Computed values

Within r²SCAN, the (1 1 0) surface plane of Rb2HgH4 (Fddd, no. 70) is found to have a surface energy per unit area of 0.20 J/m2. Al19VTe10S20 (P1) was studied in r2SCAN+rVV10, where its volume per atom equals 25.2 Å³/atom. Within r²SCAN, KAlGeO4 (P2_1, no. 4) is found to have a density of 3.18 g/cm³, an E_compound − E_competing phases of 19 meV per atom and a cohesive energy of 5.27 eV atom⁻¹. Within r²SCAN, the (0 3 1) surface plane of Cu3SeCl2 (Imm2, no. 44) is found to have a surface energy per unit area of 0.19 J/m2. Within r²SCAN, Nb15MnC16 (Im-3m) is found to have a density of 7.62 g/cm³, an E_compound − E_competing phases of 41 meV per atom, a cohesive energy of 7.49 eV atom⁻¹ and a density of states at the Fermi energy of 0.44 per eV per atom. PbSnF8 (C2/m) was studied in HSE, where its theoretical bandgap energy equals 4.12 eV. Mg7Br12 (R-3, no. 148) was studied in r2SCAN+rVV10, where its volume per atom equals 26.2 Å³/atom. LuAuO2 (R-3m, no. 166) was studied in HSE06 with spin-orbit coupling where it matters, at 300 K, where its hole density-of-states effective mass (HSE06) equals 3.50 m0.